DFT results

formula	symmetry	functional	remark	ΔE_mix vs. Pm-3m OsAl and Pm-3m NiAl [meV per atom]
NiOsAl2	P4/mmm	WC	doubtful: it includes the strain energy of another functional's geometry	-46.17